DFT results

Task: estimate the DFT (r2SCAN) result for an O atom (bonded to 1 In and 2 Ga; 3.34 Å from the defect) at interstitial H (charge +1; as a hydroxyl; nearest metals Ga at 2.4 Å, Zn at 2.6 Å, Zn at 2.7 Å, In at 2.7 Å and Ga at 3.0 Å) in amorphous indium gallium zinc oxide with an atomic ratio of In:Ga:Zn = 2:1:3 (remark: not checked against measurements; a learned potential made the glass; without the cell's charged background, about 0.2 eV higher per unit of positive charge; with the core hole its sign may differ).
Answer: initial-state O 1s binding-energy shift (relative to its element's mean in the defect-free film) -0.54 eV and initial-state O 1s binding-energy shift (relative to the same atom without the defect) -0.16 eV

Q: What does DFT (PBEsol) give for interfacial diffusion of B at the Mo(110)/TiN(111) coincidence interface with Ti-terminated TiN (14:13 surface unit cells, twist angle 0.8°, in-plane strain in TiN of 0.2% and -2.7%) (remark: the same calculation in r2SCAN missed its lab check; an idealized interface)?
A: The migration barrier of the interstitial B (along [-111]) is 2.22 eV and the migration barrier of the interstitial B (along [1-12]) is 2.22 eV.

Task: estimate the DD-PBE0 on HSE06 geometries result for Hf-site Ti (Ti<sub>Hf</sub>) in polar orthorhombic HfO<sub>2</sub> (space group Pca2<sub>1</sub>, orthorhombic) (charge +2, spin 1, about C1 symmetry, nucleus: Hf with 7 O at 2.02 to 2.28 Å, 2.28 Å from the atom with the most spin) (remark: hardly checked against measurements for such a metal; a lower, rearranged state exists; the electron may be partly the host's own; the isotropic part lacks core polarization).
Answer: isotropic ¹⁷⁷Hf hyperfine coupling a -6.75 MHz and axial ¹⁷⁷Hf hyperfine coupling b (A∥ = a + 2b) -0.31 MHz

Task: estimate the r2SCAN+rVV10 result for hydroxylated monoclinic ZrO<sub>2</sub>(001) with 7.5 μ-OH per nm², after adsorbing 5.6 HCl/nm² (lateral cell area of 1.07 nm²) (remark: a rebuilt layer, which a real surface needn't reach).
Answer: mean Bader charge (added H bonded to 1 O) 0.63 e and mean H-O bond length (added H bonded to 1 O) 0.996 Å

Q: What does r2SCAN+rVV10 give for the reaction Si3H8(g) → Si2H5* + SiH3* (dissociative adsorption; Si2H5 goes to the Si adatom and SiH3 to the Si rest atom) at an adatom and the nearest rest atom (bare Si and bare Si) on clean Si(111)-2×2 with adatoms (1.54 nm² cell)?
A: The Si-Si distance at the transition state (a bond that the reaction forms, shorter of two) is 2.83 Å, the Si-Si distance at the transition state (a bond that the reaction forms, longer of two) is 3.00 Å and the Si-Si distance at the transition state (a bond that the reaction breaks) is 2.45 Å.

Q: What does DFT (r2SCAN) give for an ordered alloy formed by replacing 1 out of every 16 W atoms with P in W (space group Im-3m, cubic) (charge-neutral W<sub>15</sub>P cell with Pm-3m symmetry, uniaxial tensile loading along [100], all other stress components relaxed to zero) (remark: not checked against measurements; earlier instabilities weren't tested)?
A: The ideal tensile strength (first peak of the true stress) is 25.8 GPa, the engineering tensile strain at the peak stress is 13.9 % and the change in the ideal tensile strength from the pure host's is -20.1 %.

Q: What does r2SCAN on HSE06 geometries give for B on C's site next to interstitial H in 3C-SiC (space group F-43m) (3C polytype, charge +1, spin 1/2, about C2v symmetry, nucleus: C with 4 Si at 1.88 to 1.89 Å, 6.16 Å from the atom with the most spin, mean of 2 alike) (remark: probably depends on the cell's size; in a test radical the isotropic part was over 25% off the all-electron value)?
A: The isotropic ¹³C hyperfine coupling a is 4.12 MHz and the axial ¹³C hyperfine coupling b (A∥ = a + 2b) is 2.55 MHz.

Q: What does rev-vdW-DF2 give for an ordered monolayer of C6H6O (R-OH → RO* + H*, R = phenyl, H* on a surface anion) on α-Al<sub>2</sub>O<sub>3</sub> (surface orientation (1-102), no adsorbates) (2.74 molecules per square nanometre, with 2 in the computational cell) (remark: this kind of calculation missed its lab check; such tilts were far too large)?
A: The mean tilt of the tails from the surface normal is 64 degrees.

Q: What does r2SCAN+rVV10 give for CoCp(CO)2 adsorbed on Si0.5Ge0.5(100), with OH on each dimer's Si and H on its Ge, on alternate sides of the row (molecular adsorbate, areal density 0.82 nm⁻²) (remark: one random arrangement of the alloy)?
A: The shortest hydrogen bond (O-H···O, from the surface's H to the acceptor) is 2.05 Å, the largest change in Co-C bond length on adsorption is 0.030 Å and the largest change in C-C bond length on adsorption is -0.021 Å.

Task: estimate the hybrid DFT (HSE06) result for Ce on Ge's site in diamond-cubic Ge (space group Fd-3m) (remark: a charge may not be stable; a further charge may be stable; this method missed its lab check).
Answer: highest stable charge 1 e

Task: estimate the HSE06 on r2SCAN geometries result for O substituting for Sb at the Al core of a 30° Shockley partial in AlSb (space group F-43m, cubic) (Burgers vector 1/6⟨112⟩, line along ⟨110⟩, glide plane (111), core structure: glide set, with its core atoms paired along the line, one defect per 17.5 Å of line) (remark: the same calculation in r2SCAN missed its lab check in Si; includes the potential of a charged line, which depends on the cell).
Answer: binding energy to the dislocation (positive if they attract, Fermi level 0.28 eV above the valence band) 1.33 eV and binding energy to the dislocation (positive if they attract, Fermi level 1.35 eV above the valence band) 0.93 eV

Task: estimate the RPBE on r2SCAN geometries result for Fe migration by the vacancy mechanism in Ni2Al3 (space group P-3m1) (on Ni's site, paired with a vacancy of Ni).
Answer: magnetic moment of Fe (at the transition state) 0.84 μB

Task: estimate the hybrid DFT (HSE06) result for In_Hf near the a-HfO<sub>2</sub>/a-In<sub>3</sub>GaZn<sub>2</sub>O<sub>8</sub> interface (1.2 Å from interface 2 in a-HfO<sub>2</sub>, coordinated by 6 O) (remark: one site in one model; involves a charge at which the stack's own anions bond to each other; this method missed its lab check; includes rebonding).
Answer: mass-weighted displacement ΔQ between the charge states (+1/-1) 17.6 amu^½ Å

Q: What does LAK on r2SCAN geometries give for an In atom (bonded to 6 O; 3.44 Å from the defect) at an O vacancy with one H 2.3 Å away (charge -1; as H on metal; the missing O was bonded to 1 In and 3 Zn; the metals nearest to the vacant site are In at 1.5 Å, Zn at 1.7 Å, Zn at 1.9 Å, Zn at 2.4 Å and Zn at 3.4 Å) in amorphous In-Zn-O with In:Zn = 1:1 (remark: such values missed their lab check, which had only other elements; a learned potential made the glass; it may ionize in a larger cell; metals trap two of the electrons, and in HSE06 such forms are almost never as stable as charge +1)?
A: The quadrupole coupling C_Q of ¹¹⁵In is 253 MHz.

Task: estimate the PBEsol on rescaled r2SCAN geometries result for an interstitial B atom (B<sub>i</sub>) in NTi<sub>2</sub> (space group P4<sub>2</sub>/mnm, tetragonal) (lowest-energy site, α-rhombohedral B reference) (remark: not checked against measurements).
Answer: solution energy (without zero-point energy) 0.55 eV

Q: What does r2SCAN+rVV10 give for the band of the Si-H stretch of SiH2 bonded to N and O (the lower in wavenumber of 2 such; one mode per cell) at the reacting site before the step O-H* + O-SiH2(NEt2)* → (O)2SiH2* + HNEt2 (earlier: SiH2(NEt2)2 binds at O-H and loses NEt2 as HNEt2) on a-InGaZnO<sub>4</sub> with 6.9 surface OH sites per nm² (lateral cell size 1.2 nm²) (remark: one small patch, and a learned potential made the glass)?
A: The mean length of the stretching bonds is 1.497 Å and the Cartesian force constant between the bond's two atoms (along the bond) is 14.5 eV/Å².

Task: estimate the DFT (r2SCAN) result for cleavage through a sheet of Mo on Ru sites in the (0001) plane of Ru (space group P63/mmc) (3.95 Mo per nm² or 1 per 4 primitive cells of the plane, neutral cell, cut between atomic planes 2.13 Å apart, with Mo on the relaxed surface after cleaving).
Answer: Bader charge of Mo 0.70 e, shortest Mo-Ru distance 2.581 Å and height of Mo above the outermost host atom -0.01 Å

Task: estimate the HSE06 ΔSCF result for a Si atom (bonded to 1 O at 1.83 Å and 3 C at 1.85 to 1.86 Å; 1.9 Å from the defect's centre; 2.3 Å into the 4H-SiC from the interface) at a C vacancy (charge +1; spin moment 1 μB; 2.2 Å into the 4H-SiC from the interface) in a stack of heterostructure of SiO<sub>2</sub> on 4H-SiC with (11-20) substrate orientation (remark: atoms' shifts narrowly missed their lab check; one small model of the interface; the mean of any spin-split line; atoms move off their sites; the frozen core made Si's shifts 12% too large in test molecules).
Answer: core-level Si 2p binding-energy shift (relative to the same atom without the defect) 1.53 eV

Q: What does r2SCAN-D4//ωB97X-D3(BJ) give for the gas-phase dissociative electron attachment e⁻ + La(NH2)(NMe2)2 → La(NH2)(NMe2)⁻ + NMe2 (remark: not checked against measurements)?
A: The thermochemical threshold energy at 0 K is 2.77 eV.

Q: What does DFT (r2SCAN) give for an O atom (bonded to 4 Zn; 3.62 Å from the defect) at interstitial H (charge -1; as a hydroxyl; nearest metals Zn at 2.4 Å, Zn at 2.4 Å, Zn at 2.6 Å, Zn at 2.8 Å and In at 2.9 Å) in amorphous In-Zn oxide (In:Zn = 1:5) (remark: such values missed their lab check; a learned potential made the glass; it may ionize in a larger cell; metals trap two of the electrons, and in HSE06 such forms are almost never as stable as charge +1)?
A: The quadrupole coupling C_Q of ¹⁷O is 2.27 MHz and the field-gradient asymmetry η is 0.61.

Q: What does DFT (PBEsol) give for the band of the antisymmetric Si-N stretch of NH bonded to two Si (the higher in wavenumber of 2 such; one mode per cell) at the reacting site after the step N-H* + Si(nPr)Cl3 → N-Si(nPr)Cl2* + HCl on β-Si<sub>3</sub>N<sub>4</sub>(0001) surface terminated with 6.0 NH<sub>2</sub> and 6.0 NH per nm² (lateral cell size 1.5 nm²) (remark: not checked against measurements; the product may have lower forms)?
A: The infrared intensity (per cell, field normal to the surface) is 110 km/mol.

Task: estimate the r2SCAN+rVV10 with HSE06 band edges result for Sb-site Ag (Ag<sub>Sb</sub>) in stibnite S<sub>3</sub>Sb<sub>2</sub> (space group Pnma, orthorhombic) (4c site, 6-fold coordinated by sulfur, average site–S distance 2.84 Å) (remark: a charge may not be stable).
Answer: zero phonon line (electron capture at charge -1) 1.22 eV

Task: estimate the HISS result for an O interstitial defect near the Al<sub>2</sub>O<sub>3</sub>–GaN(0001) interface (2.2 Å into the GaN from interface 1, the Ga face, (0001), of GaN against Al2O3, bonded to 4 Ga at charge +2, bonded to 3 Ga at charge -2) (remark: one site in one model; not converged with the cell's size; the same calculation in HSE06 missed its lab check).
Answer: transition level above valence band of GaN (0/-2) 3.15 eV

Q: What does transition-state theory with Eckart tunneling on r2SCAN-D4//ωB97X-D3(BJ) give for the gas-phase reaction Hf(CH3O)(MeCp)2(CH3) + cyclo[OSiH2OSiH2OSiH2] → Hf(OSiH2OSiH2OSiH2CH3)(CH3O)(MeCp)2 (second reactant: a molecular model of a siloxane ring of three Si; surface modeled: silica) (remark: not checked against measurements; part of the path wasn't followed, so the barrier may be higher)?
A: The log10 of the rate constant in cm³ molecule⁻¹ s⁻¹ (100 °C, high-pressure limit) is -30.3, the log10 of the rate constant in cm³ molecule⁻¹ s⁻¹ (200 °C, high-pressure limit) is -27.4, the log10 of the rate constant in cm³ molecule⁻¹ s⁻¹ (300 °C, high-pressure limit) is -25.5 and the log10 of the rate constant in cm³ molecule⁻¹ s⁻¹ (400 °C, high-pressure limit) is -24.1.